compound  space group  method  result
BiNa2RbCl6  R3, #146  r2SCAN+rVV10  first-neighbor distance r(Bi–Cl) 2.69 Å; first-neighbor distance r(Na–Cl) 2.73 Å; first-neighbor distance r(Rb–Cl) 3.17 Å
Cd3PAt3  Pm, #6  r2SCAN+rVV10  first-neighbor distance r(Cd–P) 2.48 Å; first-neighbor distance r(Cd–At) 2.88 Å
VNpCsCl6  P312, #149  r2SCAN+U+rVV10  first-neighbor distance r(V–Cl) 2.51 Å; first-neighbor distance r(Np–Cl) 2.74 Å; first-neighbor distance r(Cs–Cl) 3.43 Å
BiYCaSe4  P2/m, #10  r2SCAN+rVV10  first-neighbor distance r(Y–Se) 2.83 Å; first-neighbor distance r(Bi–Se) 2.93 Å; first-neighbor distance r(Ca–Se) 2.93 Å
GaMg  Cmcm, #63  r²SCAN  nearest-neighbour spacing d(Ga–Ga) 2.53 Å; first-neighbor distance r(Mg–Ga) 2.73 Å
WFeIr2  Pmmm  r²SCAN  nearest-neighbour spacing d(Ir–Ir) 2.66 Å; first-neighbor distance r(Fe–Ir) 2.68 Å; first-neighbor distance r(W–Ir) 2.72 Å
MgAu2Zn5  Immm  r²SCAN  first-neighbor distance r(Au–Zn) 2.53 Å; first-neighbor distance r(Mg–Au) 2.67 Å
CdLaAsO  P4/nmm, #129  r²SCAN  first-neighbor distance r(La–O) 2.41 Å; first-neighbor distance r(Cd–As) 2.76 Å
Au7Ga5  P-1  r²SCAN  first-neighbor distance r(Au–Ga) 2.50 Å
RaZnP2O7  P-1  r²SCAN  first-neighbor distance r(P–O) 1.49 Å; first-neighbor distance r(Zn–O) 1.95 Å; first-neighbor distance r(Ra–O) 2.81 Å
MnNi4Ga  C2/m  r²SCAN  nearest-neighbour spacing d(Ni–Ni) 2.49 Å; first-neighbor distance r(Mn–Ni) 2.50 Å; first-neighbor distance r(Ni–Ga) 2.50 Å
Ag4AuO4  I4/m  r²SCAN  first-neighbor distance r(Au–O) 2.02 Å; first-neighbor distance r(Ag–O) 2.23 Å
Li3DyP2  P-3m1  r²SCAN  first-neighbor distance r(Li–P) 2.46 Å; nearest-neighbour spacing d(Li–Li) 2.56 Å; first-neighbor distance r(Dy–P) 2.89 Å
Ba2Pt5Ag5  Pmmm  r²SCAN  first-neighbor distance r(Pt–Ag) 2.76 Å; nearest-neighbour spacing d(Ag–Ag) 2.81 Å; first-neighbor distance r(Ba–Ag) 3.19 Å
Sr2AmP2O8  R-3m, #166  r²SCAN  first-neighbor distance r(P–O) 1.53 Å; first-neighbor distance r(Sr–O) 2.46 Å; first-neighbor distance r(Am–O) 2.61 Å
magnesium ferrite  C2/m, #12  r2SCAN+U  first-neighbor distance r(Fe–O) 1.92 Å; first-neighbor distance r(Mg–O) 2.06 Å
trirutile WV2O6  -  r2SCAN+U  first-neighbor distance r(W–O) 1.91 Å; first-neighbor distance r(V–O) 1.98 Å
ZnAgSrSi2  I-4m2, #119  r²SCAN  nearest-neighbour spacing d(Si–Si) 2.37 Å; first-neighbor distance r(Ag–Si) 2.60 Å; first-neighbor distance r(Zn–Si) 2.60 Å; first-neighbor distance r(Sr–Si) 3.27 Å
RbTl2ClF2  P21/m  r2SCAN+rVV10  first-neighbor distance r(Tl–F) 2.38 Å; first-neighbor distance r(Rb–F) 2.73 Å; first-neighbor distance r(Tl–Cl) 2.93 Å
Pd3IrSr2Ge4  P-4m2, #115  r²SCAN  first-neighbor distance r(Ir–Ge) 2.51 Å; first-neighbor distance r(Pd–Ge) 2.51 Å; first-neighbor distance r(Sr–Pd) 3.27 Å
CaSr6Ba2  C2/m, #12  r²SCAN  first-neighbor distance r(Sr–Ca) 4.07 Å; nearest-neighbour spacing d(Sr–Sr) 4.07 Å; first-neighbor distance r(Ba–Ca) 4.10 Å
Rb2Hg2SnTe4  C2/m  r2SCAN+rVV10  first-neighbor distance r(Hg–Te) 2.76 Å; first-neighbor distance r(Sn–Te) 3.21 Å; first-neighbor distance r(Rb–Te) 3.74 Å
FrYB4H16  I41/a, #88  r²SCAN  first-neighbor distance r(B–H) 1.20 Å; first-neighbor distance r(Y–H) 2.30 Å; first-neighbor distance r(Fr–H) 3.19 Å
Np2UCs2Se6  C2/m, #12  r2SCAN+rVV10  first-neighbor distance r(U–Se) 2.86 Å; first-neighbor distance r(Np–Se) 2.93 Å; first-neighbor distance r(Cs–Se) 3.61 Å